First-principles data

Ba2Au6Ge3 in P31m, trigonal, neutral Ge antisite on the Au site (4-fold site), relative to the pure elements, supercell of 33 atoms by DFT-r2SCAN → formation energy 0.1 eV
SnSi6 in Cm, monoclinic, neutral Si antisite on the Sn site (site 1 of 2), Sn-rich environment, 42 atoms per supercell by DFT-PBEsol → formation energy -0.8 eV
YRhZn4 in F-43m, cubic, neutral vacancy on the Zn sublattice, relative to the pure elements, supercell of 24 atoms by PET-MAD-S 1.6 (machine-learned potential) (remark: doubtful: the cell isn't fully relaxed) → formation energy 0.7 eV
Ba2MgAu4Si3 in P-4m2, tetragonal, neutral N in an interstitial position, relative to the pure elements, supercell of 40 atoms by DFT-PBEsol → formation energy 0.2 eV
KMgAuSe2 in P2/c, monoclinic, neutral native Mg interstitial, relative to the pure elements, supercell of 30 atoms by optPBE-vdW (remark: doubtful: it includes the strain energy of another functional's geometry) → formation energy 0.2 eV
IrPtGe in F-43m, neutral Ge-on-Pt antisite, 24-atom cell, from the pure elements by r2SCAN+SOC (remark: doubtful) → formation energy 1.8 eV
PdAu7Ag4 in P-1, triclinic, neutral vacancy on the Au sublattice (site 3 of 4), relative to the pure elements, supercell of 24 atoms by DFT-r2SCAN → formation energy 0.8 eV
K2AgCuF6 in I4/mmm, tetragonal, neutral vacancy on the K sublattice, relative to the pure elements, supercell of 30 atoms by PET-MAD-S 1.6 (machine-learned potential) → formation energy 4.9 eV
MgLa2Pd3As4 in P-4m2, neutral Pd vacancy (4-fold site), 40-atom cell, from the pure elements by optB88-vdW (remark: doubtful: it includes the strain energy of another functional's geometry) → formation energy 1.0 eV
SrPbTi2O6 in C2/m, neutral Ti vacancy (site 2 of 2), 40-atom cell, from the pure elements by DFT-PBEsol → formation energy 11.0 eV
In6Ga2As5Sb3 in Cm, monoclinic, neutral Sb antisite on the As site (site 5 of 5), relative to the pure elements, supercell of 32 atoms by DFT-r2SCAN → formation energy 0.5 eV
In2AlP3 in C222, neutral P vacancy (next to 1 Al and 3 In), 24-atom cell, from the pure elements by DFT-PBEsol → formation energy 2.7 eV
RaCoO6At in P312, trigonal, neutral Cu in an interstitial position, relative to the pure elements, supercell of 27 atoms by DFT-HSE06 (remark: doubtful: it includes the strain energy of another functional's geometry) → formation energy 2.1 eV
Y3Pd12Ag in P4/mmm, neutral Ag-on-Y antisite (site 2 of 2), 32-atom cell, from the pure elements by r2SCAN+rVV10 → formation energy 3.5 eV
PbCd5Se6 in R3, rhombohedral, neutral vacancy on the Cd sublattice (site 2 of 3), relative to the pure elements, supercell of 24 atoms by DFT-HSE06 → formation energy 2.3 eV
Zr2BTe in P63/mmc, neutral Te vacancy, 32-atom cell, from the pure elements by MS-PBEl (remark: doubtful: it includes the strain energy of another functional's geometry) → formation energy 3.3 eV